DFT results

| Formula | System | Functional | Remark | Electric quadrupole interaction constant C_Q(⁶⁷Zn) [MHz] |
|---|---|---|---|---|
| am-InGaZnO₄ | Zn atom (bonded to 4 O at 1.91 to 2.14 Å), quenched sample no. 1, free of defects | LAK on r²SCAN geometries | such values missed their lab check; a learned potential made the glass | 25.5 |